- gas-phase reaction YCp3 + H2O → YCp2(OH) + CpH: transition-state theory on r²SCAN-D4//PBE0-D3(BJ) (remark: not checked against measurements; the saddle lies below the separated products; the barrier from the reactants' complex may be much higher) log10 of the rate per molecule in s⁻¹ at a co-reactant partial pressure of 100 Pa and 200 °C 3.7, log10 of the rate per molecule in s⁻¹ at a co-reactant partial pressure of 100 Pa and 300 °C 3.6, log10 of the rate per molecule in s⁻¹ at a co-reactant partial pressure of 100 Pa and 400 °C 3.5
- monoclinic hafnium dioxide, C$_{i}$ center, total magnetization (μB): 1 for q = -1, 0 for q = -2, metastable minimum for q = -1: r²SCAN (remark: one charge is never the lowest (negative U); such values missed their lab check) E(q = -1, R$_{eq}$ of q = -2) − E(q = -1, R$_{eq}$ of q = -1) 1.05 eV, Huang–Rhys factor for lattice relaxation after the charge-state change -2 → -1, evaluated in charge state -1 32, effective harmonic phonon energy of the q = -1 potential energy curve in the -1/-2 configuration coordinate diagram 27 meV, E(q = -2, R$_{eq}$ of q = -1) − E(q = -2, R$_{eq}$ of q = -2) 1.09 eV, Huang–Rhys factor for lattice relaxation after the charge-state change -1 → -2, evaluated in charge state -2 29, effective harmonic phonon energy of the q = -2 potential energy curve in the -1/-2 configuration coordinate diagram 32 meV
- *BH$_2$F → *BHF + *H over Ru(0001): optB88-vdW//rev-vdW-DF2 (remark: the same calculation in rev-vdW-DF2 missed its lab check; a reactant or product has no intact minimum) apparent activation energy relative to the gas-phase reactant -1.91 eV
- the reaction Ta((CH3)3CN)(N(CH3)2)3* → Ta((CH3)3CN)(CH3NCH2)(N(CH3)2)2* + H* on N-terminated ε-TaN(10-11): harmonic transition-state theory on r²SCAN+rVV10//rev-vdW-DF2 (remark: the same calculation in rev-vdW-DF2 missed its lab check on barriers) 200 °C forward rate constant, log10(k/s⁻¹) 11.9, 300 °C forward rate constant, log10(k/s⁻¹) 12.1, 400 °C forward rate constant, log10(k/s⁻¹) 12.3, log10 of the reverse rate constant in s⁻¹ at 300 °C, per site at unit coverages 1.4, common logarithm of the reaction probability per molecule striking the surface from the gas at 300 °C 0.0
- a-In-Ga-O (cation ratio In:Ga = 1:1), In atom (neighbours O at 2.08, 2.09, 2.10, 2.12 and 2.22 Å; nearest metal Ga at 2.88 Å; 2.6 Å from the defect) at an O vacancy (charge +1; the missing O was bonded to 3 In and 1 Ga; nearest metals Ga at 1.8 Å, In at 2.3 Å, In at 2.6 Å, In at 2.7 Å and Ga at 3.6 Å): r²SCAN (remark: not checked against measurements; a learned potential made the glass; this method's Ga and In couplings were 30 to 70% too small in two measured radicals; the isotropic part lacks core polarization; this form is never the stable one in HSE06) isotropic hyperfine interaction with the indium-115 nucleus 66.9 MHz, smallest-magnitude principal value of the ¹¹⁵In hyperfine tensor 63.8 MHz, principal ¹¹⁵In hyperfine coupling constant of intermediate magnitude 65.1 MHz, ¹¹⁵In A-tensor principal value (largest by absolute value) 72.0 MHz
- gas-phase reaction Ni(dmamp)2 + H2 → NiH(dmamp) + Hdmamp, dmamp: 1-dimethylamino-2-methyl-2-propoxo: PBE0-D3(BJ) (remark: not checked against measurements; a ground state's spin is unsure) molar enthalpy of reaction, Δ_rH_m, at 298 K 139.6 kJ/mol, reaction entropy change at 298 K, 1 bar 128 J/(mol K)
- alpha-quartz silicon dioxide [P3$_2$21], Hg$_{Si}$ center, energetically preferred configuration in each charge state: HSE06 (remark: the supercell may bias an open shell's anisotropy; not checked against measurements) change in defect formation energy at -1.5% volumetric strain under hydrostatic deformation, charge state -1, Fermi level at the VBM 71 meV, change in defect formation energy at +1.5% volumetric strain under hydrostatic deformation, charge state -1, Fermi level at the VBM -68 meV, formation enthalpy change of the defect in charge state -1 with -2% equibiaxial strain in the (001) plane, Fermi energy at the valence-band edge 218 meV, formation enthalpy change of the defect in charge state -1 with +2% equibiaxial strain in the (001) plane, Fermi energy at the valence-band edge -216 meV, strain-induced shift in formation energy for the lowest-energy defect orientation, uniaxial stress along [100], -1% strain, q = -1, E$_F$ = E$_{VBM}$ 28 meV, strain-induced shift in formation energy for the lowest-energy defect orientation, uniaxial stress along [100], +1% strain, q = -1, E$_F$ = E$_{VBM}$ -81 meV
- gas-phase reaction Al(iPr-amd)(C2H5)2 → Al(CH3CH(CH3)NC(CH2)NCH(CH3)CH3)(C2H5) + C2H6, iPr-amd: N,N'-diisopropylacetamidinate: optB88-vdW//PBE0-D3(BJ) (remark: not checked against measurements) 298 K enthalpy of reaction 133.6 kJ/mol
- the reaction CH2C* → CH2* + C* on Sc/Si-terminated ScSi(010) (axes c < a < b): r²SCAN+rVV10//rev-vdW-DF2 (remark: not checked against measurements; the program warned about an electronic state) energy change of the surface reaction, each species adsorbed on its own 0.97 eV
- overall reaction TiBr$_4$(g) + 4 SiH$_2$Cl$_2$(g) = TiSi$_2$(s) + 2 SiBr$_2$(g) + 8 HCl(g): ωB97M(2) with measured sublimation enthalpies and rev-vdW-DF2's formation energy of the solid (remark: the same calculation in ωB97M-V missed its lab check) reaction enthalpy ΔH at T = 298 K 8.49 eV
- the reaction Mo(CH2CHCHCH2)3(g) + 3 CH3CH(CH3)OH(g) → Mo(s) + 3 CH3C(CH3)O(g) + 6 C2H4(g): ωB97M-V with measured sublimation enthalpies (remark: this method missed its lab check) reaction enthalpy ΔH at T = 298 K 0.78 eV
- zinc-blende BP [F-43m], Ta on B's site: r²SCAN with HSE06 band edges (remark: spin-orbit coupling matters here, and is left out; less sure for a partly filled d or f shell; a charge may not be stable) (+/2+) double donor level above the valence band 0.68 eV, (+/2+) double donor level below the conduction band 1.28 eV, (0/+) donor level above the valence band 0.70 eV, (0/+) donor level below the conduction band 1.26 eV
- wurtzite GaN [P63mc], Si on Ga's site next to interstitial N, charge 0, Cs symmetry, local vibrational mode: the 6th highest of 11: r²SCAN (remark: may lie within the host's longitudinal optical band) ω$_{harm}$ 761 1/cm, ω$_{harm}$ (defect ²⁸Si → ³⁰Si) 756 1/cm, harmonic vibrational frequency with one ¹⁴N atom 1.79 Å from the defect's Si replaced by ¹⁵N 750 1/cm
- fluorinated ($\bar{1}$11) surface of monoclinic ZrO$_2$ with 18.0 F atoms per nm², reaction Zr(OCH3)* + 3 F* → Zr vacancy + ZrF3(OCH3)(g) at a top Zr atom (originally bonded to already come out onto the surface, 6.4 Å from its site, and has 6 F), rebuilt surface geometry, in-plane cell area 1.33 nm²: ωB97M-V//r²SCAN+rVV10 (remark: not checked against measurements; includes a rearrangement of the surface; the surface has many rebuilt forms, and lower ones may exist; the surface is metastable, as it has a lower form) desorption energy (E$_{des}$) of the etch product 2.87 eV
- elemental silver [Fm$\bar{3}$m], self-supporting film (orientation (111), thickness 0.95 nm), thickness of 4 atomic planes: PBEsol on rescaled r²SCAN geometries (remark: not checked against measurements) E − E$_{bulk}$ per atom at 0 K 0.222 eV atom⁻¹, effective surface energy γ$_{eff}$ at 0 K (excess energy per nominal area) 1.00 J/m2
- isolated Ru adatom on a pseudomorphic Pd monolayer on Cu(100): r²SCAN+rVV10 (remark: the adatom is metastable, as it's lower once it enters or rearranges the surface; the adatom is partly embedded, or the surface buckles under it; probably depends on the cell's size; the added element's arrangement is assumed) energy change on exchange with a surface atom -0.587 eV